Computed values

With r2SCAN+rVV10, we obtain for N2 adsorbed on bare Co(0001) (coverage 1.19 per nm², intact) a net charge of the adsorbed species by Bader partitioning of -0.24 e, a work function change upon adsorption of -0.02 eV and an adsorbate spin magnetic moment from Hirshfeld partitioning (absolute value) of 0.12 μ_B.
Calculations on COH on tetragonal MoSi2(112) with Si termination with rev-vdW-DF2 yield a net charge of the adsorbed species by Bader analysis of -1.50 e, a work-function difference between the surface with and without the adsorbate, one adsorbate per 1.24 nm² of -0.02 eV and a wavenumber of the stiffest harmonic adsorbate mode of 3585 cm⁻¹.
With r2SCAN+rVV10, we obtain for adsorbed WF6 on an unsupported WSe2 monolayer (coverage 0.66 per nm², intact) (remark: the gap nearly closes, so it's sensitive to the cell and method) a net charge of the adsorbed species by Bader partitioning of -0.06 e and an E_vac(after adsorption) − E_vac(before adsorption) of 0.03 eV.
Calculations on AlMe2Cl adsorbed on bare α-Al2O3(1-102) (coverage 0.82 per nm², intact) with r2SCAN+rVV10 yield a net charge of the adsorbed species by Bader partitioning of 0.05 e and an E_vac(after adsorption) − E_vac(before adsorption) of 0.32 eV.